{"compound": "pristine monoclinic ZrO2(-111)", "system": "surface O atom (bonded to 2 Zr, and to Si of the adsorbate; 0.1 Å above the adsorbate-free surface's top heavy atom) beside reacted SiH2Cl2 (split into ClH2Si (on O and Zr) and Cl (on Zr)), coverage 0.75 × 10¹⁴ cm⁻²", "method": "r2SCAN on r2SCAN+rVV10 geometries", "remark": "other products may be lower", "ground-state q_Bader(O) [e]": -1.52, "QTAIM charge of O in the presence of the core hole, including the hole's charge [e]": -0.90}
{"compound": "sapphire (Al2O3)", "system": "(V_Al–Cl_O) defect complex, charge -2, atom: O with 3 Al at 1.76 to 1.83 Å, 2.1 Å from the defect", "method": "DFT-r2SCAN", "O Bader charge q (ground state) [e]": -1.63, "shift in the QTAIM atomic charge of O from its value in the defect-free crystal [e]": 0.04}
{"compound": "monoclinic HfO2", "system": "point defect Ag_Hf, charge state -1", "method": "DFT-r2SCAN", "q_Bader(O) at 2.0 Å from the defect centre (mean of 2 atoms, lower-valued of 2 distinct sets there) [e]": -1.19, "mean Bader charge on the 2 O atoms in the higher-valued of 2 groups at 2.0 Å from the defect centre [e]": -1.11, "Q_O (Bader, single atom at r = 2.8 Å from the defect centre) [e]": -1.23, "Q_O (Bader, single atom at r = 2.9 Å from the defect centre) [e]": -1.29, "Q_O (Bader, single atom at r = 3.0 Å from the defect centre) [e]": -1.31, "Q_Hf (Bader, single atom at r = 3.0 Å from the defect centre) [e]": 2.64}
{"compound": "bixbyite In2O3", "system": "(Zn_In–F_O) defect complex, q = 0, 6-fold coordinated In site, host In–O bond lengths 2.13–2.23 Å", "method": "DFT-r2SCAN", "Q_O (Bader, single atom at r = 3.2 Å from the defect centre) [e]": -1.28, "Q_O (Bader, single atom at r = 3.3 Å from the defect centre) [e]": -1.29, "Q_O (Bader, single atom at r = 3.5 Å from the defect centre) [e]": -1.28, "Q_O (Bader, single atom at r = 3.6 Å from the defect centre) [e]": -1.29, "Q_O (Bader, single atom at r = 4.3 Å from the defect centre) [e]": -1.29, "Q_O (Bader, single atom at r = 4.4 Å from the defect centre) [e]": -1.29}